tetragonal LaYMn$_2$Si$_2$ in P4mm
functional: r2SCAN
⟨q$_{Bader}$⟩(La): 1.18 e
⟨q$_{Bader}$⟩(Y): 1.49 e
⟨q$_{Bader}$⟩(Mn): 0.32 e
⟨q$_{Bader}$⟩(Si): -1.65 e

H2TeO4 in Pc
functional: r2SCAN+rVV10
⟨q$_{Bader}$⟩(H): 0.65 e
⟨q$_{Bader}$⟩(Te): 3.52 e
⟨q$_{Bader}$⟩(O): -1.21 e